Calculated properties

According to r2SCAN+D4, demicheleite-(Br) (BiSBr) ((010) in-plane biaxial strain of -2%) has a CBM effective mass of 0.42 m_0.

According to optB88-vdW, WZ InAs has a bulk modulus of 48 GPa. In experiments on InAs (F-43m), the bulk modulus is 58 GPa (300 K).

According to RPBE, AlB2-type CrB2 has a total magnetic moment per atom of 0.29 Bohr magnetons per atom.

According to rVV10, PbSrTi2O6 (P4mm) (-3% uniaxial strain along [110]) (remark: doubtful: it relaxed to a cell whose proportions differ from the given one's by over 8%) has a volume per atom of 12.5 A^3/atom.

At the PBE level, KMo3Te3 (P63/m) shows a volume per atom of 27.7 A^3/atom.

According to MACE-MPA-0+D3(BJ) (machine-learned potential), Ga2SeS (P-6m2) (P-6m2 order with 0% unlike pairs) has an E_f of -0.66 eV per atom.

At the PW91 level, magnesium zinc oxide (Mg3Zn5O8) (Pm, monoclinic) (uniaxially strained by -2% along [001]) shows a calculated band gap of 1.76 eV.

At the PBE+D3(BJ) level, the Au-Ag-In compound Au2AgIn2 (P3m1, trigonal) (P = 2 GPa) shows a lattice constant a of 3.026 angstrom, a c-axis lattice parameter of 24.84 angstrom, a ρ of 12.33 g/cm3, an average nearest-neighbor distance of 2.931 angstrom, a minimum first-shell distance around Au of 2.837 angstrom and a maximum distance from Au to its first-shell neighbors of 3.039 angstrom.